Computed values

| Crystal | Space group | Case | Functional | Mean outward shift of the defect site's first shell of neighbours [Å] | Largest shift of a host atom [Å] |
|---|---|---|---|---|---|
| Y2Pd2Ga3 | C2/m | neutral Pd-on-Y antisite, 28-atom cell | DFT (r2SCAN) | -0.057 | 0.345 |
| rhombohedral Ra2AsI | R-3m | neutral vacant I site (VI), simulation box of 28 atoms | DFT (r2SCAN) | -0.019 | 0.020 |
| trigonal barium disilicide | P-3m1 | neutral vacant Ba site (VBa), simulation box of 27 atoms | DFT (r2SCAN) | 0.044 | 0.126 |
| monoclinic SnHfS3Te | Cm | neutral S on the Te site (STe) (next to 3 Hf), simulation box of 24 atoms | r2SCAN+D3(BJ) | -0.057 | 0.105 |